[r2SCAN+rVV10] NO(ads) on surface-fluorinated wurtzite-structure ZnO(10-10) with 11.9 F per 100 Å², coverage 0.75 per nm², intact (remark: the gap nearly closes, so it's sensitive to the cell and method; the surface is metastable, as it has a lower form): shortest N-Zn bond length between adsorbate and surface = 2.40 Å, maximum change in N–O bond length upon adsorption = -0.005 Å